Calculations on In-containing Si(001) at −3.7% strain in equilibrium with a reservoir of Br at Δμ = −0.68 eV with LDA yield a surface free energy γs of 0.999 J m-2, a mean value of the surface stress of 0.288 N/m, a distance in chemical potential to a phase boundary of 0.35 eV and a ΔE (segregation) of -0.931 eV.